Calculations on P-421c Pd4S(100) on P-4m2 AlGaAs2(112) [zincblende (110)] with r²SCAN+rVV10 yield a shortest distance across of 2.38 Å and an interface dipole of 0.31 eV.
With r²SCAN+rVV10, we obtain for Fm-3m NbN(100) on Pm-3m Ca3SnO(100) a shortest distance across of 2.05 Å and an interface dipole of 1.05 eV.
With r²SCAN+rVV10, we obtain for Ir (111) [Fm-3m] on top of Al4C3 (0001) [R-3m] a shortest distance across of 2.31 Å and an interface dipole of 2.10 eV.
With r²SCAN+rVV10, we obtain for WB2 (0001) [P6_3/mmc] on top of CaGeN2 (101) [I-42d] a shortest distance across of 2.03 Å and an interface dipole of 2.99 eV.
With r²SCAN+rVV10, we obtain for TiSi (110) [Pnma] on top of MoSe2 (0001) [P6_3/mmc] a shortest distance across of 2.62 Å and an interface dipole of -0.35 eV.
With r²SCAN+rVV10, we obtain for Ta2Ni (101) [I4/mcm] on top of CuInTe2 (103) [I-42d] a shortest distance across of 2.33 Å and an interface dipole of -0.54 eV.
Calculations on TaNi3 (010) [Pmmn] on top of InSe (0001) [P6_3/mmc] with r²SCAN+rVV10 yield a shortest distance across of 2.26 Å and an interface dipole of -0.02 eV.
With r²SCAN+rVV10, we obtain for Fddd TiGe2(010) on P42/ncm AuI(001) a shortest distance across of 3.05 Å and an interface dipole of 0.28 eV.
Calculations on TbAs (100) [Fm-3m] on top of AlAs (110) [F-43m] with r²SCAN+rVV10 yield a shortest distance across of 2.52 Å and an interface dipole of -0.30 eV.
Calculations on Ir2P (111) [Fm-3m] on top of AgGaSe2 (110) [I-42d] with r²SCAN+rVV10 yield a shortest distance across of 2.46 Å and an interface dipole of 0.06 eV.
With r²SCAN+rVV10, we obtain for Hf5Si3 (10-10) [P6_3/mcm] on top of GaN (11-20) [P6_3mc] a shortest distance across of 2.09 Å and an interface dipole of -0.68 eV.
Calculations on TaN (10-11) [P-6m2] on top of GeS (100) [Pnma] with r²SCAN+rVV10 yield a shortest distance across of 2.41 Å and an interface dipole of 0.54 eV.